Compound; Symmetry; Case; Method; Remark; Result
Ca2TeO5; C2/c; electrons; r²SCAN+SOC; -; "absolute Seebeck coefficient S(T = 900 K) at doping level N = 1e+18 cm⁻³ -567 uV/K; absolute Seebeck coefficient S(T = 900 K) at doping level N = 1e+19 cm⁻³ -370 uV/K; absolute Seebeck coefficient S(T = 900 K) at doping level N = 1e+20 cm⁻³ -185 uV/K; absolute Seebeck coefficient S(T = 900 K) at doping level N = 1e+21 cm⁻³ -58 uV/K"
KCu₂(SO₄)₂(OH)₂; C2/m; -; DFT-r2SCAN; -; "maximum phonon wavenumber 3636 1/cm; zone-center wavenumber νLO of the highest longitudinal mode 3636 1/cm; phonon band centre 603 1/cm; Debye temperature θD from the average phonon frequency 1156 K; max. phononic bandgap width 2366 1/cm; E_ZPE 112.1 meV atom⁻¹"
Cu2CrS4; I-42m; at 600 K; r²SCAN+rVV10; -; "κ-weighted median phonon group velocity for transport along the least conductive direction 1.4 km/s; median phonon lifetime (heat-carrying modes, minimum-κ direction) 19 ps"
GaGeSbSe; P3m1; -; r²SCAN and r²SCAN+rVV10; -; "optical dielectric constant 10.7; phonon contribution to the static permittivity 1.68; optical index n 3.27; birefringence 0.321; normal-incidence reflectance below the band gap 0.283; αel 19.9 Å³ per formula unit"
SeS2; P1; -; r²SCAN and r²SCAN+rVV10; signs depend on the cell's orientation; "electronic contribution to the Pockels coefficient r62 2.36 pm/V; electronic contribution to the Pockels coefficient r21 1.90 pm/V; electronic contribution to the Pockels coefficient r22 1.12 pm/V; electronic contribution to the Pockels coefficient r52 -1.39 pm/V; electronic contribution to the Pockels coefficient r63 -1.56 pm/V; electronic contribution to the Pockels coefficient r41 -1.12 pm/V"
BaSrMgAs₂; Cmc2₁; -; r²SCAN and r²SCAN+rVV10; signs depend on the cell's orientation; "EO coefficient r33 3.27 pm/V; EO coefficient r42 -1.70 pm/V; EO coefficient r23 -1.57 pm/V; EO coefficient r13 -1.39 pm/V; EO coefficient r51 -0.71 pm/V"
LaAsP₄; P2₁/m; -; DFT-r2SCAN; -; highest LO frequency of the IR-active modes 466 1/cm
ThRh₂; P6₃/mmc; -; DFT-r2SCAN; -; phonon energy at which the cumulative resistivity at 77 K reaches 50% of its total 8.5 meV
Sr₂ZnTe₂F₂; P4̄m2; electron carriers; HSE06+SOC; -; "absolute Seebeck coefficient S(T = 300 K) at doping level N = 1e+18 cm⁻³ -327 uV/K; absolute Seebeck coefficient S(T = 300 K) at doping level N = 1e+19 cm⁻³ -148 uV/K; absolute Seebeck coefficient S(T = 300 K) at doping level N = 1e+20 cm⁻³ -50 uV/K; absolute Seebeck coefficient S(T = 300 K) at doping level N = 1e+21 cm⁻³ -66 uV/K"
NaSnP; P6₃mc; -; r²SCAN and r²SCAN+rVV10; -; εs 13.3
BaSi6ON8; Imm2; -; DFT-r2SCAN; -; "optical dielectric constant 3.97; phonon contribution to the static permittivity 7.70; optical index n 1.99; birefringence 0.015; normal-incidence reflectance below the band gap 0.110; αel 22.7 Å³ per formula unit"
ScZr3N4; Pm-3m; -; DFT-r2SCAN; -; "superconducting gap parameter Δ 0.86 meV; relative spread of the superconducting gap 58 %; London length λL 32 nm; coherence length 150 nm; phonon-enhanced Sommerfeld coefficient 8.5 mJ/(K² mol of formula units); sum of the spin-up and spin-down DOS at the Fermi energy 0.28 per eV per atom"